DFT-PBE gives Bi-site Se (Se_Bi) in Al1 As1 Bi1 In1 [R3m] (25% Se) a computed HOMO-LUMO gap of 0.000 eV.
DFT (LDA) predicts that Ga2 In4 P3 Sb3 [P3m1] has a computed HOMO-LUMO gap of 0.000 eV.